| crystal | case | theory | remark | length of the breaking Ni-Cl bond in the transition state [Å] | transition-state Cl–Al distance for the bond being formed [Å] | magnitude of the TS imaginary frequency with the slab atoms held fixed [cm⁻¹] | net adsorbate charge at the transition state from Bader analysis [e] | zero-point energy correction to the forward activation energy [eV] |
|---|---|---|---|---|---|---|---|---|
| formation of Ni(TMEDA)Cl* and AlH$_{2}$Cl* from Ni(TMEDA)Cl$_{2}$* and AlH$_{2}$* over Al/Ni-terminated NiAl(110) | tmeda: tetramethylethylenediamine | rev-vdW-DF2 | the saddle is only one stage's, and another may be higher; DFT didn't follow the whole path | 2.38 | 2.82 | 51 | -0.39 | 0.01 |